Si19K10.6P6.1B2.3O62 glass by r2SCAN+rVV10 (remark: a learned potential made the glass) => material density 2.290 g/cm³, elastic modulus 37.5 GPa, average coordination number of the cations 4.75, mean bond length 2.095 angstrom, energy of formation -2.73 eV/atom
gallium-silicon-sulfur glass (5 at.% Ga, 20 at.% Si and 75 at.% S) by a learned potential => mass density ρ_m 1.855 g/cm³, number density of atoms 33.71 atoms/nm³, average coordination number 2.518
non-crystalline Fe7Co2B by DFT (r2SCAN) (remark: a learned potential made the glass) => material density 7.738 g/cm³, average coordination number 12.4, mean bond length 2.521 angstrom, energy of formation 0.0529 eV/atom
non-crystalline iron-cobalt-boron (58 at.% Fe, 18 at.% Co and 24 at.% B) by DFT (r2SCAN) (remark: a learned potential made the glass) => material density 7.477 g/cm³, average coordination number 12.1, mean bond length 2.438 angstrom, energy of formation -0.00940 eV/atom
amorphous Co37B24Ni20Fe19 by DFT (r2SCAN) (remark: a learned potential made the glass) => material density 7.986 g/cm³, average coordination number 12.0, mean bond length 2.394 angstrom, energy of formation -0.0183 eV/atom
amorphous Al62Hf26Sr12 oxide by r2SCAN+rVV10 (remark: a learned potential made the glass) => material density 5.230 g/cm³, elastic modulus 129 GPa, average coordination number of the cations 5.33, mean bond length 2.036 angstrom, energy of formation -3.38 eV/atom
amorphous As50Te30Se20 by r2SCAN+rVV10 (remark: a learned potential made the glass) => material density 5.048 g/cm³, elastic modulus 18.7 GPa, average coordination number 2.53, mean bond length 2.554 angstrom, energy of formation 0.0704 eV/atom
non-crystalline iron-cobalt-tantalum-boron (57 at.% Fe, 20 at.% Co, 5 at.% Ta and 18 at.% B) by DFT (r2SCAN) (remark: a learned potential made the glass) => material density 8.385 g/cm³, average coordination number 12.3, mean bond length 2.491 angstrom, energy of formation 0.0185 eV/atom
amorphous Si55Al28Y17 oxide by r2SCAN+rVV10 (remark: a learned potential made the glass) => material density 3.006 g/cm³, elastic modulus 86.9 GPa, average coordination number of the cations 4.49, mean bond length 1.836 angstrom, energy of formation -3.17 eV/atom
amorphous Sb40Se55S5 by r2SCAN+rVV10 (remark: a learned potential made the glass) => material density 5.111 g/cm³, elastic modulus 18.4 GPa, average coordination number 2.50, mean bond length 2.632 angstrom, energy of formation -0.200 eV/atom
amorphous Mo73N27 by DFT (r2SCAN) (remark: a learned potential made the glass) => material density 9.208 g/cm³, average coordination number 10.8, mean bond length 2.689 angstrom, energy of formation -0.0461 eV/atom
amorphous Fe70P20Ta10 by DFT (r2SCAN) (remark: a learned potential made the glass) => material density 8.485 g/cm³, average coordination number 12.2, mean bond length 2.604 angstrom, energy of formation -0.139 eV/atom
non-crystalline tungsten-copper-iron (58 at.% W, 25 at.% Cu and 17 at.% Fe) by DFT (r2SCAN) (remark: a learned potential made the glass) => material density 15.23 g/cm³, average coordination number 12.5, mean bond length 2.739 angstrom, energy of formation 0.424 eV/atom
Zn22.6Ge8W7.7O61.7 glass by r2SCAN+rVV10 (remark: a learned potential made the glass) => material density 5.731 g/cm³, elastic modulus 70.8 GPa, average coordination number of the cations 4.51, mean bond length 1.914 angstrom, energy of formation -1.84 eV/atom
Al21.8Si15.2O63 glass by r2SCAN+rVV10 (remark: a learned potential made the glass) => material density 2.709 g/cm³, elastic modulus 103 GPa, average coordination number of the cations 4.26, mean bond length 1.732 angstrom, energy of formation -3.07 eV/atom
amorphous Sb23Ge15Se42Te20 by r2SCAN+rVV10 (remark: a learned potential made the glass) => material density 5.092 g/cm³, elastic modulus 18.6 GPa, average coordination number 2.64, mean bond length 2.610 angstrom, energy of formation -0.122 eV/atom
non-crystalline tungsten-iridium-boron (51 at.% W, 12 at.% Ir and 37 at.% B) by DFT (r2SCAN) (remark: a learned potential made the glass) => material density 16.30 g/cm³, average coordination number 11.3, mean bond length 2.579 angstrom, energy of formation 0.00343 eV/atom
Si36.7O43N20.3 glass by r2SCAN+rVV10 (remark: a learned potential made the glass) => material density 2.575 g/cm³, elastic modulus 124 GPa, average coordination number of the cations 4.00, mean bond length 1.670 angstrom, energy of formation -2.24 eV/atom
Mg15.4Si12.6B7.7Al4.9O59.4 glass by r2SCAN+rVV10 (remark: a learned potential made the glass) => material density 2.656 g/cm³, elastic modulus 85.6 GPa, average coordination number of the cations 4.17, mean bond length 1.788 angstrom, energy of formation -2.93 eV/atom
aluminum hafnium lanthanum oxide glass (Al0.58Hf0.23La0.19O1.615) by r2SCAN+rVV10 (remark: a learned potential made the glass) => material density 5.439 g/cm³, elastic modulus 122 GPa, average coordination number of the cations 5.34, mean bond length 2.060 angstrom, energy of formation -3.46 eV/atom
Si23.9B6.8Al2.9Ca2.1O64.3 glass by r2SCAN+rVV10 (remark: a learned potential made the glass) => material density 2.346 g/cm³, elastic modulus 64.7 GPa, average coordination number of the cations 3.94, mean bond length 1.668 angstrom, energy of formation -2.93 eV/atom
non-crystalline iron-cobalt-boron (81 at.% Fe, 6 at.% Co and 13 at.% B) by DFT (r2SCAN) (remark: a learned potential made the glass) => material density 7.540 g/cm³, average coordination number 12.4, mean bond length 2.508 angstrom, energy of formation 0.0582 eV/atom
germanium-antimony-sulfur glass (16 at.% Ge, 34 at.% Sb and 50 at.% S) by r2SCAN+rVV10 (remark: a learned potential made the glass) => material density 4.121 g/cm³, elastic modulus 24.3 GPa, average coordination number 2.70, mean bond length 2.483 angstrom, energy of formation -0.162 eV/atom
germanium-arsenic-tellurium glass (29 at.% Ge, 22 at.% As and 49 at.% Te) by r2SCAN+rVV10 (remark: a learned potential made the glass) => material density 5.332 g/cm³, elastic modulus 24.2 GPa, average coordination number 2.84, mean bond length 2.616 angstrom, energy of formation 0.0684 eV/atom